Simulation summary

SG4 run on CoSn₂Ta₆ (P31m), neutral Ta_Sn center, 27-atom cell finished: D(E) averaged from about 0.4 eV below to about 0.4 eV above E_F = 0.734 states/eV per atom
MACE-MPA-0 (machine-learned potential) run on Al₂FeMn (Fm3̄m), (110) surface, 6.1 Å film finished: surface energy γ = 1.68 J m⁻²